Calculated properties

[DD-r2SCAN] β-Ga2O3 (C2/m), vacancy of Ga, on the Ga site with 4 O neighbours at a mean 1.84 Å, net spin 1 μB at charge -2 and 0 μB at charge -3, in a metastable form at charge -3 (remark: one charge is never the lowest (negative U); an unsure charge correction; the host also self-traps holes; from an extrapolated curve; such barriers missed their lab check, and real ones can be far lower): classical hole capture barrier at charge -3 from the configuration coordinate diagram = 0.82 eV